MACE-MPA-0+D3(BJ) (machine-learned potential) run on ordered Ba0.5Sr0.5Zr0.5Ti0.5O3 [I-4, #82] finished: bulk elastic modulus = 160 GPa
SevenNet-l3i5 (machine-learned potential) run on Bi8O8Te3Se [C2/m, #12] finished: bulk elastic modulus = 68 GPa
SevenNet-l3i5 (machine-learned potential) run on Ti2NF2Br [Pmmm, #47] finished: bulk elastic modulus = 98 GPa
MACE-MPA-0 (machine-learned potential) run on ZrTiSi2 [P21/m] finished: bulk elastic modulus = 150 GPa
PBE run on ZnCdSiS4 [Imma, #74] finished: bulk elastic modulus = 73 GPa
PBE run on Fe3AlCo4 [Im-3m, #229] finished: bulk elastic modulus = 185 GPa
GFN1-xTB (tight binding) run on ordered Hf0.25Zr0.25Ti0.5S2 [P2, #3] finished: bulk elastic modulus = 74 GPa
SevenNet-l3i5 (machine-learned potential) run on YScN2 [P4/mmm] finished: bulk elastic modulus = 176 GPa
PBE run on IrRu3 [Pm-3m, #221] finished: bulk elastic modulus = 323 GPa
PET-MAD-S 1.6 (machine-learned potential) run on Ta3Nb3C2N [P3] finished: bulk elastic modulus = 235 GPa
PBE run on rock-salt MgO finished: bulk elastic modulus = 153 GPa [measured: bulk modulus = 162.2 GPa (periclase)]
TPSS run on antiperovskite SnCa3O finished: bulk elastic modulus = 56 GPa